First-principles data

MgSbSe₃ (R3̄) by LDA => calculated band gap 0.7 eV